First-principles data

gas-phase dissociative ionization e⁻ + CoCl2(NCMe) → CoCl(NCMe)⁺ + Cl + 2 e⁻, NCMe: acetonitrile | B2GP-PLYP-D3(BJ)//ωB97X-D3(BJ) (remark: not checked against measurements) | thermochemical threshold Eth(0 K) 10.53 eV